Computed values

Compound; System; Theory; Remark; Result
cleavage of hydrogen from surface-bound CH3CCH, with CH3CC and H both staying adsorbed, on RuAl(100) terminated by aluminum; -; harmonic transition-state theory on r²SCAN+rVV10//rev-vdW-DF2; the same calculation in rev-vdW-DF2 missed its lab check on barriers; "log10 of the reverse rate constant in s⁻¹ at 300 °C, per site at unit coverages 10.2; log10 of the fraction of gas-phase collisions with the surface that lead to reaction at 300 °C 0.0"
decomposition of surface-bound CH3CHCH to surface-bound CH3CCH and hydrogen adatom on Mo(110); -; harmonic transition-state theory on RPBE//rev-vdW-DF2; no saddle, as the path falls straight to the products; log10 of the reverse rate constant in s⁻¹ at 300 °C, per site at unit coverages 2.7
the reaction SiH2F* → SiHF* + H* on Si-terminated hexagonal MoSi2(10-11); -; harmonic transition-state theory on rev-vdW-DF2; this method missed its lab check on barriers; log10 of the reverse rate constant in s⁻¹ at 300 °C, per site at unit coverages 7.9
reaction RuCp2* + O* → Ru(cyclo[CCHCHCHCH])(Cp)* + OH* on Ru(10-15); -; harmonic transition-state theory on r²SCAN+rVV10//rev-vdW-DF2; the same calculation in rev-vdW-DF2 missed its lab check on barriers; log10 of the reverse rate constant in s⁻¹ at 300 °C, per site at unit coverages -2.0
reaction IrCp(CO)2* + O* → Ir(CO)2* + cyclo[CH(O)CHCHCHCH]* on Ir(211); -; harmonic transition-state theory on RPBE//rev-vdW-DF2; "a much lower path may exist; only an estimate, as no saddle converged"; log10 of the reverse rate constant in s⁻¹ at 300 °C, per site at unit coverages -11.3
CHCHCHCH(ads) → CHCHCHC(ads) + H(ads) on Si-terminated C54-phase TiSi2(111); -; harmonic transition-state theory on RPBE//rev-vdW-DF2; the surface itself rearranges; log10 of the reverse rate constant in s⁻¹ at 300 °C, per site at unit coverages 5.2
the reaction AlCl2* + CuCl* → AlCl3* + Cu* on Al-terminated θ-CuAl2(001); -; harmonic transition-state theory on rev-vdW-DF2; "this method missed its lab check on barriers; the surface itself rearranges; a lower minimum than the products' lies just after the saddle"; log10 of the reverse rate constant in s⁻¹ at 300 °C, per site at unit coverages 9.3
dissociation step *CH3N(C)CHC → *CH3NC + *CHC on the (110) facet of CoAl terminated by both Al and Co; -; harmonic transition-state theory on RPBE//rev-vdW-DF2; a much lower path may exist; log10 of the reverse rate constant in s⁻¹ at 300 °C, per site at unit coverages 3.1
reaction Rh(EtCp)(chd)* → Rh(cyclo[C(CHCH3)CHCHCHCH])(chd)* + H* on Rh(111); chd: 1,3-cyclohexadiene; harmonic transition-state theory on RPBE//rev-vdW-DF2; -; "log10 of the reverse rate constant in s⁻¹ at 300 °C, per site at unit coverages 2.1; log10 of the fraction of gas-phase collisions with the surface that lead to reaction at 300 °C -13.4"
the reaction Al(CH3)3Br* + TiBr3* → Al(CH3)2Br* + Ti(CH3)Br3* on Al-terminated γ-TiAl(110); -; harmonic transition-state theory on RPBE//rev-vdW-DF2; "the barrier may be too low, as DFT didn't follow the whole path; only an estimate, as no saddle converged"; log10 of the reverse rate constant in s⁻¹ at 300 °C, per site at unit coverages 6.1
WCl6 + Al → WCl5 + AlCl reaction with all species adsorbed on W(110); -; harmonic transition-state theory on r²SCAN+rVV10//rev-vdW-DF2; "the same calculation in rev-vdW-DF2 missed its lab check on barriers; the saddle is mainly another motion than the bond's breaking; further bonds break past the saddle"; log10 of the reverse rate constant in s⁻¹ at 300 °C, per site at unit coverages -22.2
elementary step AlHI* → AlI* + H* at the Al/Ir-terminated (110) surface of IrAl; -; harmonic transition-state theory on optB88-vdW//rev-vdW-DF2; the same calculation in rev-vdW-DF2 missed its lab check on barriers; log10 of the reverse rate constant in s⁻¹ at 300 °C, per site at unit coverages 10.7
reaction SiCl2N(C(CH3)(NCH3))(CH3)* → SiClN(C(CH3)(NCH3))(CH3)* + Cl* on Sc/Si-terminated ScSi(010) (axes c < a < b); -; harmonic transition-state theory on optB88-vdW//rev-vdW-DF2; "the same calculation in rev-vdW-DF2 missed its lab check on barriers; the program warned about an electronic state"; log10 of the reverse rate constant in s⁻¹ at 300 °C, per site at unit coverages 1.2
reaction CH3CH(CH3)O* + N2H4* → CH3CH(CH3)OH* + NH2NH* on the N/Ti-terminated TiN(100) surface; -; harmonic transition-state theory on rev-vdW-DF2; this method missed its lab check on barriers; log10 of the reverse rate constant in s⁻¹ at 300 °C, per site at unit coverages 13.1
WO2F2(a) → WOF2(a) + O(a) on the Si-terminated (112) face of the tetragonal polymorph of WSi2; -; harmonic transition-state theory on rev-vdW-DF2; "this method missed its lab check on barriers; the surface itself rearranges"; log10 of the reverse rate constant in s⁻¹ at 300 °C, per site at unit coverages 9.1
cleavage of hydrogen from surface-bound SiH3OCH3, with SiH2OCH3 and H both staying adsorbed, on TaSi2(10-12) terminated by silicon; -; harmonic transition-state theory on r²SCAN+rVV10//rev-vdW-DF2; "the same calculation in rev-vdW-DF2 missed its lab check on barriers; the surface itself rearranges"; log10 of the reverse rate constant in s⁻¹ at 300 °C, per site at unit coverages 7.6
reaction CoCp(CO)2* → Co(cyclo[CCHCHCHCH])(CO)2* + H* on Co/Si-terminated CoSi(100); -; harmonic transition-state theory on r²SCAN+rVV10//rev-vdW-DF2; "the same calculation in rev-vdW-DF2 missed its lab check on barriers; the energy of spin polarization is rev-vdW-DF2's; the slab's lower magnetic state isn't used"; log10 of the reverse rate constant in s⁻¹ at 300 °C, per site at unit coverages 9.9
surface step NH3* + Cl* ⟶ NH2* + HCl* on CoSi2(111) terminated by Si; -; harmonic transition-state theory on r²SCAN+rVV10//rev-vdW-DF2; the same calculation in rev-vdW-DF2 missed its lab check on barriers; log10 of the reverse rate constant in s⁻¹ at 300 °C, per site at unit coverages 9.4
Mo(NH3)Cl* dissociation to Mo(NH2)Cl* and H* on the Mo/N termination of β-Mo2N(001); -; harmonic transition-state theory on optB88-vdW//rev-vdW-DF2; "the same calculation in rev-vdW-DF2 missed its lab check on barriers; the program warned about an electronic state"; log10 of the reverse rate constant in s⁻¹ at 300 °C, per site at unit coverages -2.0
TiSi(210) surface reaction SiBrI2* → SiI2* + Br* (Si-terminated slab, cell edges b < c < a); -; harmonic transition-state theory on optB88-vdW//rev-vdW-DF2; "the same calculation in rev-vdW-DF2 missed its lab check on barriers; a bond is so stretched that an adsorbate may be little more than its pieces; no saddle was found on the path"; log10 of the reverse rate constant in s⁻¹ at 300 °C, per site at unit coverages 10.4
surface step NbCl2* + H* ⟶ NbCl* + HCl* on NbSi2(10-12) terminated by Si; -; harmonic transition-state theory on RPBE//rev-vdW-DF2; -; log10 of the reverse rate constant in s⁻¹ at 300 °C, per site at unit coverages 9.6
TiBr(ads) + H(ads) → Ti(ads) + HBr(ads) on Al-terminated Al3Ti(110); -; harmonic transition-state theory on r²SCAN+rVV10//rev-vdW-DF2; "the same calculation in rev-vdW-DF2 missed its lab check on barriers; the saddle is mainly another motion than the bond's breaking"; log10 of the reverse rate constant in s⁻¹ at 300 °C, per site at unit coverages 12.2
the reaction Ni(CH2CHCH2)(Cp)* → Ni(CH2CHCH2)* + (Cp)* on Ni(111); -; harmonic transition-state theory on RPBE//rev-vdW-DF2; the saddle is mainly another motion than the bond's breaking; "log10 of the reverse rate constant in s⁻¹ at 300 °C, per site at unit coverages -5.3; log10 of the fraction of gas-phase collisions with the surface that lead to reaction at 300 °C -15.6"
the reaction IrCl3* + H* → IrCl2* + HCl* on Si-terminated IrSi(011) (axes b < a < c); -; harmonic transition-state theory on rev-vdW-DF2; "this method missed its lab check on barriers; a lower path, on which other bonds change too, may exist"; log10 of the reverse rate constant in s⁻¹ at 300 °C, per site at unit coverages 7.3